Formula, System, Functional, Remark, "Calculated shift in band-gap energy when the undoped host is given as many electrons, balanced by a uniform positive background charge [eV]", "m*e,opt of the undoped host at matched carrier density with jellium compensation [m0]", Unscreened plasma energy Ep of the undoped host with an equal conduction-electron density on a uniform positive background [eV]
cubic SrTiO3 (Pm-3m) with Y on 12.5% of the Sr sites (2.1×10²¹ cm⁻³), "periodic array of neutral dopants, at the undoped r2SCAN lattice, no spin-orbit coupling", TASK on r²SCAN geometries, the same calculation in HSE06 missed its lab check; forms that distort the whole host were lower, 0.203, 0.807, 1.89
cubic SrTiO3 (Pm-3m) containing 6.2×10²⁰ cm⁻³ substitutional Cl on O sites (1.23% site fraction), "periodic neutral impurities, r2SCAN lattice of the undoped host, spin-orbit coupling neglected", TASK on r²SCAN geometries, the same calculation in HSE06 missed its lab check; forms that distort the whole host were lower, 0.059, 0.746, 1.07